hybrid DFT (HSE06) gives a sheet of ZrSnS2Se2 (Pm) (1 layer) a theoretical energy band gap of 0.39 eV.
DFT (r2SCAN) predicts that the (112̄0) surface plane of hexagonal calcium copper phosphide CaCuP (P6₃/mmc, no. 194) (6.0 Å thick) has a mean NN distance of 2.448 Å, a distance between the top and bottom atomic planes of the slab of 4.181 Å and a closest atom–atom distance of 2.222 Å.
DFT (r2SCAN) predicts that tetragonal tungsten tantalum oxide WTaO₄ (P4̄2₁m, no. 113) has an electronic DOS in a window of about ±0.4 eV centered on the Fermi energy of 0.337 states/eV per atom.
DFT (PBEsol) gives a neutral O interstitial (Oᵢ) in rhombohedral Nb₃CP₂ (R32, no. 155) (supercell of 24 atoms) a largest atomic shift in the host crystal of 0.657 Å.